How well do first-principles methods describe ErCd (Pm-3m)?

Lattice constant a: calculated: DFT-LDA 3.641 Å | experiment: 3.685 Å (CsCl type, 298 K)